Computed values

* amorphous As2Se3, one HF molecule, at one cell's bottleneck, centred 2.06 Å from the nearest atom of the undisturbed glass, closest contact H to Se 2.03 Å, at the transition state: r2SCAN+rVV10 (remark: a learned potential made the glass; a lower path may be missing) net charge of the molecule from Bader analysis -0.13 e, bond length r of the molecule 0.981 Å, largest atomic displacement u<sub>max</sub> (glass atoms only) 0.82 Å, distortion energy of the glass matrix 0.45 eV